orthorhombic VMo₃ in Immm, #71 by DFT (r2SCAN) -> volume per atom 15 Å^3/atom
orthorhombic NbTa₂Ge₂Si₄ in C222, #21 by OFR2 -> E_f -0.4 eV/atom